Computed values

bare Ru(0001), tricarbonyl(trimethylenemethane)ruthenium adsorbed on a full inhibitor layer of butylsilane (bound by SiH3(nBu) → SiC4H10* + H2; 6.3 per nm²), 1.57 nm² cell
functional: r²SCAN+rVV10
remark: the reference layer relaxed to a lower form
shortest distance from the molecule's O to an inhibitor's H: 2.62 Å
precursor Ru height relative to the top of the undisturbed layer (highest heavy atom): 3.8 Å
net molecular charge in the adsorbed state (Bader partitioning): -0.01 e

wurtzite-structure (B4) CoO(0001) with 5.7 bridging OH per nm², standing in for the native oxide of cobalt, bis(cyclopentadienyl)dimethylhafnium adsorbed, cell footprint 1.40 nm²
functional: transition-state theory on optB88-vdW//r²SCAN+rVV10
remark: not checked against measurements; this method nearly closes the oxide's gap
activation energy for molecular desorption from the Arrhenius equation at 250 °C: 0.76 eV
log10[k_des,mol (s⁻¹)] at 150 °C: 8.5
log10[k_des,mol (s⁻¹)] at 250 °C: 10.2
log10[k_des,mol (s⁻¹)] at 350 °C: 11.4
log10[k_des,mol (s⁻¹)] at 450 °C: 12.2

hydroxylated ZrO2(-111) in the monoclinic phase, with 4.5 bridging OH/nm², (1,3-cyclohexadiene)(p-cymene)ruthenium adsorbed, cell footprint 1.33 nm²
functional: transition-state theory on optB88-vdW//r²SCAN+rVV10
remark: not checked against measurements
activation energy for molecular desorption from the Arrhenius equation at 250 °C: 1.18 eV
log10[k_des,mol (s⁻¹)] at 150 °C: 4.7
log10[k_des,mol (s⁻¹)] at 250 °C: 7.4
log10[k_des,mol (s⁻¹)] at 350 °C: 9.2
log10[k_des,mol (s⁻¹)] at 450 °C: 10.5

product state of O-H* + RuCp2 → O-Ru(C5H5)* + CpH on amorphous Ta2O5 with 4.7 OH per nm², reaction Ru(C5H5)* + H2 → RuH(C5H5)* + H* (with that H on an atom that held the fragment), cell footprint 1.27 nm²
functional: optB88-vdW//r²SCAN+rVV10
remark: not checked against measurements; a bond of the adsorbed molecule is much longer than in the gas; one patch of a glass that a learned potential made; the adsorbed and transition states count from slightly different forms of the surface; the slab has a lower form
activation energy Ea referenced to the adsorbed state: 1.21 eV